Calculated properties

R-3m PdCoO2(01-15) on Pnma GeS(100) by r2SCAN+rVV10 (remark: this method failed a lab check: work of separation) → work of interfacial separation 1.77 J/m^2
Ti<sub>3</sub>AlC(100)/cubic GeTe(100) by r2SCAN+rVV10 (remark: this method failed a lab check: work of separation) → work of interfacial separation 1.99 J/m^2
Cmcm NiB(111) on I4/mcm Ta2Si(101) by r2SCAN+rVV10 → work of interfacial separation 4.42 J/m^2, shortest film–substrate distance 2.24 Å, ΔΦ (NiB relative to Ta<sub>2</sub>Si) 1.33 eV
Na(110) on MgO(001) (rock salt structure) by r2SCAN+rVV10 (remark: this method failed a lab check: a work of adhesion's change between two substrates) → work of separation (WoS) 0.28 J/m^2, W<sub>ad</sub> (capped at 2γ_metal) 0.28 J/m^2, contact angle 86 °
FePt(101)/PtCoO<sub>2</sub>(01-12) by r2SCAN+rVV10 → work of interfacial separation 2.68 J/m^2, shortest film–substrate distance 1.90 Å, ΔΦ (FePt relative to PtCoO<sub>2</sub>) -0.26 eV
P6/mmm TaB2(10-11) on P6/mmm HfB2(10-11) by r2SCAN+rVV10 → work of interfacial separation 5.58 J/m^2, shortest film–substrate distance 1.80 Å, ΔΦ (TaB<sub>2</sub> relative to HfB<sub>2</sub>) 0.17 eV
Cu<sub>3</sub>Al(021)/BaCu<sub>2</sub>S<sub>2</sub>(100) by r2SCAN+rVV10 (remark: this method failed a lab check: work of separation) → work of interfacial separation 1.89 J/m^2
Mo<sub>3</sub>Te<sub>4</sub>(10-11)/ZnPtF<sub>6</sub>(01-12) by r2SCAN+rVV10 (remark: this method failed a lab check: work of separation) → work of interfacial separation 0.57 J/m^2
hexagonal MoS<sub>2</sub>(0001)/CaF<sub>2</sub>(111) by r2SCAN+rVV10 → work of interfacial separation 0.24 J/m^2, shortest film–substrate distance 3.02 Å, interface dipole barrier 0.14 eV
TaB(010)/cubic CdSe(110) by r2SCAN+rVV10 (remark: this method failed a lab check: work of separation) → work of interfacial separation 2.43 J/m^2
Al(111)/TiAl-terminated antiperovskite-structured Ti<sub>3</sub>AlN(001) interface by r2SCAN+rVV10 (remark: this method failed its lab check) → work of separation (WoS) 2.53 J/m^2, W<sub>ad</sub> (capped at 2γ_metal) 2.06 J/m^2, contact angle 0 °
Sr<sub>2</sub>Nb<sub>2</sub>O<sub>7</sub>(010)/YScO<sub>3</sub>(001) by r2SCAN+rVV10 → work of interfacial separation 1.35 J/m^2, shortest film–substrate distance 2.36 Å, interface dipole barrier -0.93 eV